DFT results

[DFT-LDA] Ag2 Ge1 Te3 in Imm2, no. 44 (remark: doubtful: it includes the strain energy of another functional's geometry): ΔH_f = 0.0 eV atom⁻¹
[DFT (PBEsol)] As1 Ga4 P1 Sb2 in R3m, no. 160: ΔH_f = -0.2 eV atom⁻¹
[AM05] nickel indium germanide (Ni3In2Ge) in P6/mmm, no. 191: ΔH_f = -0.2 eV atom⁻¹
[DFT-LDA] As1 Cs3 Cu2 P1 Rb1 in Pm, no. 6 (remark: doubtful: it includes the strain energy of another functional's geometry): ΔH_f = -0.3 eV atom⁻¹
[MS0] double perovskite Ba2MgMoO6: ΔH_f = -2.8 eV atom⁻¹
[PET-MAD-S 1.6 (machine-learned potential)] sodium gold hydride (NaAuH2) in R-3m, no. 166: ΔH_f = -0.2 eV atom⁻¹
[PET-OMat-S (machine-learned potential)] lithium copper hydride (LiCuH) in P4/mmm, no. 123 (remark: doubtful: it relaxed to a cell whose proportions differ from the given one's by over 8%): ΔH_f = 0.0 eV atom⁻¹
[DFT-LDA] NbMoPtAl5 in Pmm2 (remark: doubtful: it includes the strain energy of another functional's geometry): ΔH_f = -0.5 eV atom⁻¹
[r2SCAN+D3(BJ)] lithium yttrium bromide (LiYBr4) in C2/m, no. 12: ΔH_f = -2.2 eV atom⁻¹
[MACE-MPA-0 (machine-learned potential)] CaLi2As2 in P-3m1: ΔH_f = -0.6 eV atom⁻¹
[r2SCAN meta-GGA] ZnIn4P4S in R3m: ΔH_f = -0.5 eV atom⁻¹
[r2SCAN+SOC] copper silicide (Cu3Si) in P63/mmc, no. 194: ΔH_f = -0.1 eV atom⁻¹; vs experimental value: Cu3Si (phase not stated): formation enthalpy = -13.6 kJ/mol, or -0.0352 eV/atom
[DFT (PBEsol)] Ga5 P2 Sb3 in R3m, no. 160: ΔH_f = -0.2 eV atom⁻¹
[PET-MAD-S 1.6 (machine-learned potential)] As1 Li3 S1 Se3 in Cm, no. 8: ΔH_f = -0.9 eV atom⁻¹
[r2SCAN+rVV10] As4 Ba1 Ge4 Sr1 in P2/m, no. 10: ΔH_f = -0.5 eV atom⁻¹
[DFT (PBEsol)] lithium copper carbide (LiCuC2) in P4/mmm, no. 123: ΔH_f = 0.4 eV atom⁻¹
[MS2] Ir-Cu compound IrCu in R-3m, no. 166: ΔH_f = 0.1 eV atom⁻¹
[DFT (PBEsol)] PbMgSeTe in R3m: ΔH_f = -0.7 eV atom⁻¹
[HSE06 hybrid DFT] cadmium tin zinc telluride (CdSnZn2Te4) in I-4, no. 82: ΔH_f = -0.4 eV atom⁻¹
[HSE06 hybrid DFT] Sr-Cu-Sn compound Sr2CuSn3 in Cm, no. 8: ΔH_f = -0.5 eV atom⁻¹
[r2SCAN meta-GGA] LaCoAl6 in P4/mmm: ΔH_f = -0.4 eV atom⁻¹
[DFT (PBEsol)] Mo-Ru-Co compound MoRu3Co2 in P-6m2, no. 187: ΔH_f = 0.1 eV atom⁻¹
[GAM] Ta-V-Sn compound Ta5VSn6 in C2/m, no. 12 (remark: doubtful: it includes the strain energy of another functional's geometry): ΔH_f = 0.2 eV atom⁻¹
[PET-OMat-S (machine-learned potential)] Ca2PtCu3 in R-3m: ΔH_f = -0.4 eV atom⁻¹
[SCAN+rVV10] Ta-Pt compound Ta2Pt3 in I4/mmm, no. 139: ΔH_f = -0.8 eV atom⁻¹
[SevenNet-0 (machine-learned potential)] Hg2 S3 Se1 Zn2 in P1, no. 1: ΔH_f = -0.4 eV atom⁻¹
[SevenNet-0 (machine-learned potential)] strontium bismuth tantalum oxide (Sr2BiTaO6) in R-3, no. 148: ΔH_f = -2.6 eV atom⁻¹
[OFR2] strontium magnesium zinc silicide (SrMgZnSi2) in I-4m2, no. 119: ΔH_f = -0.3 eV atom⁻¹
[BLYP] Ag1 Ga1 S1 Te1 in Cc, no. 9: ΔH_f = -0.4 eV atom⁻¹
[MS2] Cl5 F1 Pb2 in I4mm, no. 107 (remark: doubtful: it includes the strain energy of another functional's geometry): ΔH_f = -1.0 eV atom⁻¹
[r2SCAN meta-GGA] Cd2 S1 Se1 in P-4m2, no. 115: ΔH_f = -0.8 eV atom⁻¹
[DFT (PBEsol)] LiLuNiSn in F-43m: ΔH_f = -0.6 eV atom⁻¹